Computed values

compound; symmetry; method; result; experiment
BaCa2F6; C2/m; DFT (r2SCAN); "Ba-projected ⟨ωph⟩ 96 cm-1; Ca-projected ⟨ωph⟩ 244 cm-1; F-projected ⟨ωph⟩ 235 cm-1"; -
14H-SiC; -; DFT (r2SCAN); "Si-projected ⟨ωph⟩ 470 cm-1; C-projected ⟨ωph⟩ 735 cm-1"; -
Sc3FeC4; Immm; DFT (r2SCAN); "Sc-projected ⟨ωph⟩ 265 cm-1; Fe-projected ⟨ωph⟩ 242 cm-1; C-projected ⟨ωph⟩ 564 cm-1"; -
CuPt-ordered Ga2AsP; -; DFT (r2SCAN); "Ga-projected ⟨ωph⟩ 179 cm-1; As-projected ⟨ωph⟩ 194 cm-1; P-projected ⟨ωph⟩ 309 cm-1"; -
LaOI; P4/nmm; r2SCAN+rVV10; "La-projected ⟨ωph⟩ 135 cm-1; O-projected ⟨ωph⟩ 366 cm-1; I-projected ⟨ωph⟩ 78 cm-1"; -
SrNH; Pnma; DFT (r2SCAN); "Sr-projected ⟨ωph⟩ 124 cm-1; N-projected ⟨ωph⟩ 336 cm-1; H-projected ⟨ωph⟩ 1454 cm-1"; -
VO2; Pbca; r2SCAN+U; "mean phonon frequency 403 cm-1; Debye temperature from the mean lattice vibrational frequency 774 K; largest gap in the vibrational density of states (VDOS) 10 cm-1; E_ZPE 75.0 meV/atom; constant-volume specific heat capacity at 298 K 0.656 J g⁻¹ K⁻¹"; VO2 (P21/c): Debye temperature 700 K (calorimetric, from heat capacity at 50-100 K, vacuum adiabatic calorimetry)
Ba2MoO5; Pna21; DFT (r2SCAN); "Ba-projected ⟨ωph⟩ 99 cm-1; Mo-projected ⟨ωph⟩ 273 cm-1; O-projected ⟨ωph⟩ 394 cm-1"; -